DFT results

According to DFT (r2SCAN), Sn-119 Moessbauer spectrometry of tetragonal BaCaSn3 [P42/mmc] has a mean isomer shift δ with respect to CaSnO3 or SnO2 of 2.24 mm/s.
According to DFT (r2SCAN), NbPt14Zn [P4/mmm] has an E_form of -0.29 eV/atom.
According to r2SCAN+rVV10, tetragonal Li2SrGeTe4 [I-42m] has a splitting of the top two valence bands of 0.46 eV.
According to DFT (r2SCAN), hexagonal V4AlC2Sb [P-6m2] has an electric field gradient (EFG) Vzz at aluminum nuclei of -3.98 ×10²¹ V/m², an EFG asymmetry (Al) of 0.01, a magnitude of e²qQ/h at the Al site of 14.1 MHz, a maximum aluminum nuclear quadrupole resonance (NQR) frequency of 4.23 MHz, an electric field gradient (EFG) Vzz at carbon nuclei of 0.19 ×10²¹ V/m² and an EFG asymmetry (C) of 0.03.